DFT results

formula, space group, functional, remark, result
Rh2Al9, P21/c, r2SCAN, -, ΔHf -0.52 eV per atom
NiAuIn2, Fm-3m, RPBE, on (111), RPBE potential of zero charge U_PZC -0.45 V; double-layer capacitance (RPBE) 16.1 μF/cm²